First-principles data

Compound	Symmetry	Method	Formation enthalpy [eV/atom]
tetragonal LiSrN	P4_2/mmc	PBEsol+D3(BJ)	-0.7
monoclinic Ta3CN2	Cm	SOGGA11	-1.0